{"compound": "CoRuRh4", "space_group": "Pmmm, #47", "method": "DFT (r2SCAN)", "net magnetic moment μ [μB per atom]": 0.00}
{"compound": "Ba2Fe2As4O11", "space_group": "I4/mcm, #140", "method": "r²SCAN+U", "ΔE_f [eV atom⁻¹]": -1.99}
{"compound": "Cu2AuF6", "space_group": "C2/c, #15", "method": "r²SCAN+U", "average atomic basin volume of copper from Bader analysis [Å3]": 9.5, "average atomic basin volume of gold from Bader analysis [Å3]": 24.2, "average atomic basin volume of fluorine from Bader analysis [Å3]": 14.6}
{"compound": "TiTa3Nb2", "space_group": "Cmmm, #65", "method": "DFT (r2SCAN)", "first-neighbor distance r(Ta–Nb) [angstrom]": 2.85, "first-neighbor distance r(Ti–Ta) [angstrom]": 2.85}
{"compound": "MgPd3Al3", "space_group": "R-3m, #166", "method": "DFT (r2SCAN)", "palladium 4d density of states at the Fermi energy per eV per palladium atom": 0.23, "aluminum 3p density of states at the Fermi energy per eV per aluminum atom": 0.50}
{"compound": "Y3Co6Al2", "space_group": "Im-3m, #229", "method": "DFT (r2SCAN)", "plasma energy ħω_p [eV]": 1.90, "Fermi velocity v_F (rms) [×10⁵ m/s]": 1.63, "resistivity–mean free path product (ρλ) [×10⁻¹⁶ Ω m²]": 29.5, "spin polarization P of the electric current [%]": 66}
{"compound": "FePd2Se2", "space_group": "Ibam, #72", "method": "DFT (r2SCAN)", "elastic stiffness constant C44 [GPa]": 36.3, "elastic stiffness constant C55 [GPa]": 26.8, "elastic stiffness constant C66 [GPa]": 35.4}
{"compound": "RbPbCo2Br8", "space_group": "R-3, #148", "method": "r²SCAN+U+rVV10", "V_zz(Co) [×10²¹ V/m²]": -1.25, "EFG asymmetry (Co)": 0.78, "magnitude of C_Q(Co) [MHz]": 12.6, "highest NQR transition frequency for Co [MHz]": 2.54}